r2SCAN+U gives KMnAlF6 in Pnma, orthorhombic a net magnetization of 0.00 μ_B/atom. DFT-r2SCAN gives ZrFeSi in Pnma, orthorhombic a net magnetization of 0.67 μ_B/atom. r2SCAN+U gives MnAs3O9 in C222_1, orthorhombic a net magnetization of 0.00 μ_B/atom. r2SCAN+rVV10 predicts that Ti4SnTe8 in F-43m, cubic has a net magnetization of 0.00 μ_B/atom. r2SCAN+rVV10 predicts that KAmSiSe4 in P2_1, monoclinic has a net magnetization of 0.86 μ_B/atom. DFT-r2SCAN gives Ti6CSb2 in I4/mmm, tetragonal a net magnetization of 0.00 μ_B/atom. DFT-r2SCAN gives Gd3Cu4Ge4 in Immm, orthorhombic a net magnetization of 0.00 μ_B/atom. DFT-r2SCAN predicts that VWMoCr in F-43m, cubic has a net magnetization of 0.11 μ_B/atom.